Calculated properties

InGaAlSb3 in Imm2, (001) surface, ending in In over Sb and Al, from the bulk band edges / r²SCAN+rVV10 / electron affinity: 3.55 eV
β-AsCrO₄ (0 1 0), terminated by half a plane of Cr over O / r²SCAN+U / moment within spheres of topmost atoms (Cr): 2.34 μB
As2Se3 in P-1, Se on As's site, site 2i at 0.39 0.69 0.67, in the growth that favours it most / r²SCAN+rVV10 with HSE06 band edges / formation energy with Fermi level in mid gap: 1.00 eV
OZn, vacancy–In complex (V_{O}–In_{Zn}) / HSE06 (remark: shallow levels aren't counted) / highest stable charge: 3 e / lowest stable charge: 1 e